Computed values

compound  space group  case  functional  remark  result  observed
CuAl2SiO6(101)  P1  -  r²SCAN+U  may be polar  specific surface energy 1.3 J/m^2  -
ordered Ge0.25Si0.75C  P3m1  -  r²SCAN+rVV10  -  magnetic moment 0.0 μB/atom  -
TlAg3F6 (thallium silver fluoride)  P21/c  -  r²SCAN+rVV10  -  electron band mass 0.46 m_e  -
Cu2MgSiS4  Pmn21  -  HSE06  -  calculated band-gap energy 3.1 eV  band gap 3.2 eV (orthorhombic)
Ti3O4 (titanium oxide)  P1  -  r²SCAN+U  -  bulk elastic modulus 142 GPa  -
Ca3Gd10Zr3S24  P2/m  -  r²SCAN  -  ΔE_f -2.1 eV per atom  -
CdIn32Sn8S31 (cadmium indium tin sulfide)  P1  -  HSEsol  -  atomic volume 26 A^3/atom  -
ZrVZn4 intermetallic  P4/mmm  -  r²SCAN  -  bulk elastic modulus 102 GPa  -
KHf2V3O12 (potassium hafnium vanadium oxide)  R-3c  -  r²SCAN  -  weighted surface energy of the Wulff shape 0.57 J/m^2; dominant facet family's share of the equilibrium crystal shape (ECS) area 86 %; Wulff shape flatness 1; elongation of the Wulff shape 1.04; Wadell sphericity of the Wulff polyhedron 0.85; formation energy ΔE_f for a 5 nm crystallite -2.904 eV per atom  -
PtMoO4 (platinum molybdenum oxide)  P4/n  -  r²SCAN+U  -  magnetic moment 0.0 μB/atom  -
NiIn3 intermetallic  P-3m1  -  r²SCAN  -  bulk elastic modulus 69 GPa  -
AlI  Cmcm  no spin  r²SCAN+U+rVV10  -  density 4.33 g/cm³; N(E_F) 0.033 per eV per atom  -
NaV8S10 (sodium vanadium sulfide)  Pm  -  r²SCAN  -  shear modulus 34 GPa; Young's modulus E 84 GPa  -
Li31Cu(CN2)16  I-42m  -  derived from HSE06, and from the study of self-trapping (r²SCAN, with the carrier's self-interaction removed)  -  calculated band gap minus the self-trapped hole level depth 2.90 eV  -
ordered Hf0.5Ti0.5O2  P21212  -  HSE06  -  atomic volume 11 A^3/atom  -
Mg4Zn2As2Te3  P63/mmc  (11-20) surface  r²SCAN+rVV10  -  E_vac − E_VBM 5.2 eV  -